Computed values

| compound | symmetry | case | functional | average nearest-neighbor distance ⟨d_NN⟩ [Å] | mean Cd-site bond distance (CN = 6) [Å] |
|---|---|---|---|---|---|
| Cd2S3SeSn2 | Cm, #8 | on the lattice of Sn2Pb2S3Se | PBEsol | 2.666 | 2.941 |